Computed values

Calculations on the (100) face of YAsO (Imm2) (thickness t = 3.9 Å) with r2SCAN meta-GGA yield a valence band maximum below the vacuum level of 4.1 eV. With DFT-LDA, we obtain for the (11-20) face of Ti4CP2N (P-3m1) (thickness t = 4.7 Å) (remark: doubtful: it includes the strain energy of another functional's geometry) a specific surface energy of 2.7 J/m². Calculations on the (100) face of CaMgPd intermetallic (Pnma) (thickness t = 14.5 Å) with DFT (PBEsol) yield an electronic density of states near the Fermi level (within about 0.2 eV) of 0.409 states/eV per atom. Calculations on the neutral vanadium vacancy in AgVF6 (silver vanadium fluoride) (R-3) (cell size N_atoms = 32) with r2SCAN+D3(BJ)-ATM yield a cell spin magnetic moment of 1 Bohr magnetons and a maximum local spin moment of 0.129 Bohr magnetons. With r2SCAN+D4, we obtain for In substituting for As in CdAs2 (I4122) (1 in 16) a cell spin magnetic moment of 0.000 Bohr magnetons and a maximum local spin moment of 0.000 Bohr magnetons. Calculations on CoPtPdNi5 intermetallic (P4/mmm) with PBEsol+DMFT yield a largest lasting magnetic moment of any d shell in the paramagnetic regime of 1.643 Bohr magnetons and a largest instantaneous d-shell magnetic moment of 1.900 Bohr magnetons. Calculations on the (001) face of Ta2Mo2C3 (tantalum molybdenum carbide) (C2/m) (thickness t = 15.6 Å) with DFT (PBEsol) yield an electronic density of states near the Fermi level (within about 0.2 eV) of 0.430 states/eV per atom. With MACE-MPA-0 (machine-learned potential), we obtain for Ba2SrAg12 intermetallic (Fmmm) an enthalpy of formation of -0.2 eV/atom. Calculations on Nb incorporated on the Si sublattice (6-fold site) in BaSi4O9 (P-6c2) (1 of 8 replaced) with r2SCAN meta-GGA yield an a-axis length of 6.620 angstrom, a lattice constant c of 9.739 angstrom, an avg. dopant–NN distance (6 neighbors) of 2.039 angstrom and an atomic volume change ΔΩ/Ω0 of 7.388 %. With r2SCAN+D3(BJ), we obtain for a nanosheet of VPtS4 (vanadium platinum sulfide) (C2/m) (2-layer) an electronic density of states near the Fermi level (within about 0.2 eV) of 0.223 states/eV per atom, a near-EF spin polarization of 58.57 % and a maximum local spin moment of 1.134 Bohr magnetons. Calculations on Ge substituting for Fe in Cs4Fe2O5 (C2/c) (1 in 8) with r2SCAN+rVV10 (remark: not the ground state; doubtful: it includes the strain energy of another functional's geometry) yield an energy of substitution of -0.7 eV. With AM05, we obtain for Mg3Al13 (Amm2) (remark: doubtful: the k-mesh, or the interpolation on it, may be too coarse) an electronic density of states near the Fermi level (within about 0.4 eV) of 0.331 states/eV per atom. Calculations on Pb incorporated on the Mg sublattice (next to 9 In and 3 Mg) in Mg4In3 intermetallic (P63/m) (1 of 16 replaced) with rev-vdW-DF2 yield an electronic density of states near the Fermi level (within about 0.4 eV) of 0.428 states/eV per atom. With r2SCAN meta-GGA, we obtain for IrRhGe4 (I41/amd) an a-axis length of 5.889 angstrom, a lattice constant c of 11.86 angstrom, a density of 9.460 g cm⁻³, a mean distance to the closest neighbouring atom of 2.553 angstrom and a closest atom–atom distance of 2.551 angstrom. Calculations on B incorporated on the C sublattice in antiperovskite Y3AlC (1 of 8 replaced) with HSE06 hybrid DFT yield a calculated gap between the highest occupied and lowest unoccupied levels of 0.000 eV. With r2SCAN meta-GGA, we obtain for Ga incorporated on the Si sublattice (4-fold site) in Co3Si7 (cobalt silicide) (Im-3m) (1 of 28 replaced) a calculated gap between the highest occupied and lowest unoccupied levels of 0.000 eV. With DFT-LDA, we obtain for the (11-20) surface of PdAg5Sn2 (P3m1) (6.1 Å film) a work function φ of 4.4 eV. With DFT (PBEsol), we obtain for Cd substituting for In in InGa3 (P4mm) (1 in 8) an energy of substitution of 0.1 eV. Calculations on the (100) face of WFe2Ni intermetallic (I-4m2) (thickness t = 5.4 Å) with HSEsol yield a total magnetic moment per atom of 1.3 μB/atom. Calculations on neutral interstitial O in ordered WS1.5Se0.5 (Imm2) (24-atom supercell, referenced to the pure elements) with rMS-RPBEl (remark: doubtful: it includes the strain energy of another functional's geometry) yield a defect formation energy of 0.4 eV. Calculations on the (10-10) face of Fe2Co2PtNi intermetallic (P-3m1) (thickness t = 14.0 Å) with r2SCAN meta-GGA yield a work function φ of 4.3 eV. Calculations on Ag11AuSn4 intermetallic (Pm) (far configuration) with mBEEF (remark: doubtful) yield an electronic density of states near the Fermi level (within about 0.4 eV) of 0.279 states/eV per atom. Calculations on Ti incorporated on the Cu sublattice in copper(I) tetracyanoborate (P-43m) (1 of 4 replaced) with OFR2 yield a calculated widest DOS gap near the Fermi level EF of 1.245 eV and a calculated gap between the highest occupied and lowest unoccupied levels of 0.000 eV. With r2SCAN meta-GGA, we obtain for Pb4Sn2SeTe5 (P3m1) an a-axis length of 4.536 angstrom and a lattice constant c of 22.46 angstrom. With HSE06 hybrid DFT, we obtain for the (11-20) face of Y2PTe (P63/mmc) (thickness t = 6.1 Å) (remark: doubtful: it includes the strain energy of another functional's geometry) a specific surface energy of 1.2 J/m². Calculations on Zn12Sb5As3O24 (P1) with r2SCAN meta-GGA yield an atomic volume of 16 Å3/atom. Calculations on Bi incorporated on the In sublattice (site 2 of 2) in indium antimonide-IV (Cmcm) (1 of 12 replaced) with HSE06 hybrid DFT (remark: doubtful: it includes the strain energy of another functional's geometry) yield an energy of substitution of 0.4 eV. Calculations on a neutral Sn-on-In antisite defect (site 5 of 5) in In12GaSn3 intermetallic (P4/mmm) (cell size N_atoms = 32) with r2SCAN meta-GGA yield an average outward movement of the atoms coordinating the defect site of 0.001 angstrom and a largest atomic shift in the host crystal of 0.085 angstrom. With r2SCAN+D3(BJ), we obtain for Zr substituting for Y (site 1 of 4) in Y4Al4O11 (Pm) (1 in 8) a cell spin magnetic moment of 1 Bohr magnetons and a maximum local spin moment of 0.525 Bohr magnetons. With TM, we obtain for Fe10CoNi (P-1) an electronic density of states near the Fermi level (within about 0.4 eV) of 0.693 states/eV per atom, a near-EF spin polarization of -28.23 % and a maximum local spin moment of 2.619 Bohr magnetons. Calculations on Ag substituting for Cu in Mg4AuCu (I422) (1 in 4) with r2SCAN+rVV10 yield an energy of substitution of -0.1 eV. Calculations on a neutral P-on-Se antisite in CuGePSe (R3m) (28-atom cell) with HSEsol yield an electronic density of states near the Fermi level (within about 0.4 eV) of 0.152 states/eV per atom.